We ran RPBE on r2SCAN+rVV10 geometries on a shorted capacitor of wurtzite Al0.67Sc0.33N (0001) between N-ended HfN(111) electrodes (8 cation planes thick, ordered alloy with zigzag chains of the rarer cation, rock-salt HfN strained to fit the film, abrupt single-domain model) (remark: the same calculation in r2SCAN+rVV10 missed its lab check; an electrode reconstructed; includes any change in the interface's bonding) and found that its ΔΦ_B for electrons (P away from electrode − P toward electrode) is 0.75 eV.
When a shorted capacitor of polar (Pca21) Hf0.5Zr0.5O2 (001) between W(110) electrodes (8 cation planes thick, ordered alloy, bcc W strained to fit the film, abrupt single-domain model, polarization counted from cubic fluorite, with 1/2 N added for each outermost cation at its top interface, at the top electrode) is calculated with LDA on r2SCAN+rVV10 geometries (remark: the same calculation in r2SCAN+rVV10 missed its lab check; includes any change in the interface's bonding), the ΔΦ_B for electrons (P away from electrode − P toward electrode) is -0.03 eV.
When an orthorhombic (Pca2_1) Hf0.5Zr0.5O2(111) ferroelectric capacitor with Ru(0001) electrodes at zero bias (6 cation planes thick, ordered alloy, hcp Ru strained to fit the film, abrupt single-domain model, polarization counted from cubic fluorite, with Ta in place of all the outermost cations and 1/2 O added for each outermost cation at its top interface, at the top electrode) is calculated with LDA on r2SCAN+rVV10 geometries (remark: the same calculation in r2SCAN+rVV10 missed its lab check; includes any change in the interface's bonding), the ΔΦ_B for electrons (P away from electrode − P toward electrode) is -0.08 eV.
We ran RPBE on r2SCAN+rVV10 geometries on an orthorhombic (Pca2_1) ZrO2(111) ferroelectric capacitor with Ti(0001) electrodes at zero bias (6 cation planes thick, hcp Ti strained to fit the film, single domain, polarization counted from cubic fluorite) (remark: the same calculation in r2SCAN+rVV10 missed its lab check; the electrode is strained by up to 7.4%; an electrode reconstructed; an interface reacted; includes any change in the interface's bonding) and found that its ΔΦ_B for electrons (P away from electrode − P toward electrode) is -0.08 eV.
We ran TASK on r2SCAN+rVV10 geometries on an orthorhombic (Pca2_1) Hf0.5Zr0.5O2(001) ferroelectric capacitor with Mo(110) electrodes at zero bias (8 cation planes thick, ordered alloy, bcc Mo strained to fit the film, single domain, polarization counted from cubic fluorite, with Si in place of all the outermost cations at its top interface, at the bottom electrode) (remark: the same calculation in r2SCAN+rVV10 missed its lab check; an interface reacted; includes any change in the interface's bonding) and found that its ΔΦ_B for electrons (P away from electrode − P toward electrode) is 0.04 eV.
When (0001)-oriented wurtzite Al0.67Sc0.33N between short-circuited titanium-terminated TiN(111) electrodes (thickness = 16 cation planes, lower-concentration cation in ordered zigzag chains, misfit strain applied to the rock-salt TiN electrodes, abrupt interfaces and a single domain assumed) is calculated with RPBE on r2SCAN+rVV10 geometries (remark: the same calculation in r2SCAN+rVV10 missed its lab check; the electrode is strained by up to 5.6%; includes any change in the interface's bonding), the ΔΦ_B for electrons (P away from electrode − P toward electrode) is -1.02 eV.
We ran PBEsol on r2SCAN+rVV10 geometries on (0001)-oriented wurtzite Ga0.67Sc0.33N between short-circuited nitrogen-terminated NbN(111) electrodes (thickness = 8 cation planes, lower-concentration cation in ordered zigzag chains, misfit strain applied to the rock-salt NbN electrodes, abrupt interfaces and a single domain assumed) (remark: the same calculation in r2SCAN+rVV10 missed its lab check; the electrode is strained by up to 6.2%; an electrode reconstructed; includes any change in the interface's bonding) and found that its ΔΦ_B for electrons (P away from electrode − P toward electrode) is 0.50 eV.
We ran TASK on r2SCAN+rVV10 geometries on the Mo(110)/wz-Al0.67Sc0.33N(0001)/Mo(110) heterostructure under short-circuit conditions (6-cation-layer monodomain film, minority cations ordered in zigzag chains, sharp interfaces, bcc Mo electrodes strained to the film lattice) (remark: the same calculation in r2SCAN+rVV10 missed its lab check; the film is so thin that its interfaces distort its middle; includes any change in the interface's bonding) and found that its ΔΦ_B for electrons (P away from electrode − P toward electrode) is -0.54 eV.